Q: What does HSE06-D3(BJ)//r2SCAN+rVV10 with a ωB97M-V cluster correction give for the reaction Si-H* + SiMe3(NHSiMe3) → Si-SiMe3* + SiMe3(NH2) (ligand exchange on a hydrogen-ended surface) on Si(100)-2×1 fully terminated by H–Si–Si–H dimers (lateral cell size 1.18 nm²) (remark: not checked against measurements)?
A: The E(pre-reaction complex) − E(surface) − E(gas-phase reactant) is -0.59 eV, the overall reaction energy ΔE (isolated reactants → isolated products) is 0.28 eV, the ΔE$_{rxn}$ from separated reactants to products still adsorbed on the surface is -0.18 eV and the desorption energy of the gas-phase product is 0.45 eV.